Crystal & Space group & System & Functional & Remark & Result \\
\hline
MgO & Fm-3m & N on O's site, in its lowest form at each charge & DFT-HSE06 & not checked against measurements & ΔE$_f$ (q = -1, E$_F$ = E$_{VBM}$) at a hydrostatic volume change ΔV/V$_0$ = -1.5% 78 meV; ΔE$_f$ (q = -1, E$_F$ = E$_{VBM}$) at a hydrostatic volume change ΔV/V$_0$ = +1.5% -77 meV; strain-induced change in formation energy of the defect in charge state -1 with the Fermi level at the valence band maximum, most favourable orientation, (001) biaxial strain of -2% 87 meV; strain-induced change in formation energy of the defect in charge state -1 with the Fermi level at the valence band maximum, most favourable orientation, (001) biaxial strain of +2% -172 meV; strain-induced shift in formation energy for the lowest-energy defect orientation, uniaxial stress along [110], -1% strain, q = -1, E$_F$ = E$_{VBM}$ 1 meV; strain-induced shift in formation energy for the lowest-energy defect orientation, uniaxial stress along [110], +1% strain, q = -1, E$_F$ = E$_{VBM}$ -79 meV \\
O_i defect in amorphous In-Ga-Zn oxide, cation ratio In:Ga:Zn = 1:4:1 & - & at a site where it rests at charge 0 as a peroxide ion, with O bonded to Ga at 1.90 Å, Zn at 2.00 Å, and O bonded to Ga at 2.00 Å, Ga at 2.18 Å, Fermi level at the conduction band minimum, against ½O2 & HISS & a learned potential made the glass; not checked against measurements, and a related check on crystals missed; a single hole may be bound too weakly; one site in one model & formation energy in charge state -1 -1.00 eV \\
HfO$_2$($\bar{1}$11) (monoclinic, chlorinated surface, 9.2 Cl/nm²) & - & reaction Hf(Me2amd)2* + 2 Cl* → Hf vacancy + HfCl2(Me2amd)2(g) (Me2amd = N,N'-dimethylacetamidinate) at a top Hf atom (originally bonded to 4 O and 3 Cl), 1.31 nm^2 surface supercell & rev-vdW-DF2//r²SCAN+rVV10 & not checked against measurements; includes the strain of a crowded layer; may include a rearrangement of the surface & etch product desorption energy 1.66 eV \\
the reaction CH3CCH3* → CH3CCH2* + H* on Si/Ti-terminated C54-TiSi2(131) (axes a < b < c) & - & - & harmonic transition-state theory on r²SCAN+rVV10//rev-vdW-DF2 & the same calculation in rev-vdW-DF2 missed its lab check on barriers & base-10 logarithm of the forward reaction rate constant in s⁻¹ at 200 °C 7.2; base-10 logarithm of the forward reaction rate constant in s⁻¹ at 300 °C 8.2; base-10 logarithm of the forward reaction rate constant in s⁻¹ at 400 °C 9.0; 300 °C reverse rate constant per site at unit coverages, log10(k/s⁻¹) 8.1 \\
substitutional F at the O site in a-InGaZnO with In:Ga:Zn = 3:2:1 & - & at an O site originally bonded to Ga at 1.88 Å, Zn at 2.15 Å, In at 2.17 Å, Ga at 2.25 Å & DD-PBE0 & a learned potential made the glass; not checked against measurements; one site in one model & V_O filling energy per ½F$_2$ (charge 0 vacant, +1 occupied, ε$_F$ at the CBM, negative if energy is released) -3.64 eV; V_O filling energy per ½F$_2$ (charge +2 vacant, +1 occupied, ε$_F$ at the CBM, negative if energy is released) -4.78 eV \\
NiSi & Pnma & MnP-type structure, axes b < a < c, in shear on (010) along [001], other stresses relaxed & DFT-r2SCAN & - & Ni–Ni distance for the most elongated Ni–Ni neighbor pair under 0% shear strain 2.686 Å; Ni–Ni distance for the most elongated Ni–Ni neighbor pair under 1.4% shear strain 2.709 Å; Ni–Ni distance for the most elongated Ni–Ni neighbor pair under 3.5% shear strain 2.745 Å; Ni–Ni distance for the most elongated Ni–Ni neighbor pair under 7% shear strain 2.814 Å; Ni–Ni distance for the most elongated Ni–Ni neighbor pair under 8.8% shear strain 2.874 Å; Ni–Ni distance for the most elongated Ni–Ni neighbor pair under 10.5% shear strain 2.948 Å \\
aqueous reaction with reactants H$_2$O and InCl$_2$(PH$_2$)(H$_2$O) and products PH$_3$ and InCl$_2$(OH)(H$_2$O) & - & 1 M undissociated species in pure water, implicit solvent only & ωB97M-V/C-PCM//B3LYP-D4 & checked against only a few measurements & reaction Gibbs energy Δ$_r$G at 25 °C 34.1 kJ/mol \\
a 6-atom Mn cluster on bare cubic TaN(100), distorted & - & lowest form found, unreacted with the surface & RPBE & the same calculation in r2SCAN+rVV10 missed its lab check; a larger cell may hold a lower, longer shape; rests on an intact structure that is metastable against reacting with the surface; a soft, vacancy-free slab, unlike the real crystal & energy gain per atom on clustering of isolated adatoms (positive if clustering is favorable) 0.73 eV; binding energy of one atom to the rest of the adsorbed cluster, relative to an isolated adatom (positive if bound) 0.81 eV; E$_b$/n relative to isolated gas-phase atoms (positive = bound) 2.33 eV; energy to split into supported clusters of 4 and 2 atoms 1.40 eV; energy to split into supported clusters of 3 and 3 atoms 1.44 eV \\